Computed values

Crystal; Symmetry; Case; Theory; Remark; Result; experiment
Na2Te (disodium telluride); Pnma, orthorhombic; (010) facet, 4.8 Å thick film; MACE-MPA-0 (machine-learned potential); -; E_surf 0.26 J/m2; -
BiLiMg; F-43m, cubic; -; PBE+D3(BJ); -; calculated Eg 0.00 eV; band gap 0.4 eV (antifluorite type)
double perovskite TiLa2MgO6(010) surface; -; 5.7 Å thick film; LDA; -; electron affinity (EA) 2.26 eV; -
SnSSe; C2/m, monoclinic; atomically thin sheet, 2L; r2SCAN+rVV10; -; calculated direct band gap 1.329 eV; -
ordered W0.5Mo0.5Se2; C2/m, monoclinic; -; r2SCAN; doubtful: it includes the strain energy of another functional's geometry; formation energy per atom -0.66 eV/atom; -
MgHg4S5; I-4m2; -; MACE-MPA-0 (machine-learned potential); without LO-TO splitting; highest phonon wavenumber at q = 0 (without LO–TO splitting) 308 cm^-1; -
Al4AsP3; P-43m; -; PBEsol; -; birefringence Δn (ne − no) 0.000; -
trigonal Te; P3121; (0001) surface, 8.0 Å film; LDA; -; E_surf 0.80 J/m2; -
L12 PtNi3(111) surface; Pm-3m, cubic; 4.2 Å thick film; PBE; -; net magnetic moment μ 0.65 μB per atom; -
rock-salt hafnium(IV) carbide(110) surface; Fm-3m, cubic; 9.7 Å thick film; PBE; -; density of states within about 0.2 eV of the Fermi energy 0.309 states/eV per atom; -
Janus PtSSe; -; -; PBE+D3(BJ); -; average volume per atom 18.3 A^3/atom; -
Al2InScO6; R3, rhombohedral; -; PBEsol; -; "elastic modulus C44 94.15 GPa; maximum phonon frequency at Γ (simulation cell) 683.6 cm^-1; VRH Poisson's ratio 0.295; longitudinal wave velocity of the polycrystalline aggregate 8.169 km s⁻¹; transverse wave speed cT in a polycrystalline solid 4.407 km s⁻¹; elastic Debye temperature θD 673.3 K"; -
Zr2Zn(101) surface; I4/mmm, tetragonal; 15.8 Å thick film; PBE; -; "mean nearest-neighbour distance 2.916 Å; film thickness t from the outermost nuclear positions 14.30 Å; smallest interatomic separation 2.875 Å"; -
ScGaN2; P3m1; (11-20) surface, 6.7 Å film; PET-OMat-S (machine-learned potential); -; E_surf 1.32 J/m2; -
ordered Ge0.375Si0.625; Amm2, orthorhombic; neutral Si vacancy (next to 2 Ge and 2 Si), Ge-rich limit, 32-atom supercell; r2SCAN; doubtful; ΔEf 3.45 eV; -
AlSb (aluminium antimonide); I-4m2, tetragonal; -; PBE; -; formation energy per atom 0.07 eV/atom; AlSb (zincblende, F-43m): formation enthalpy -0.261 eV/atom (298.15 K)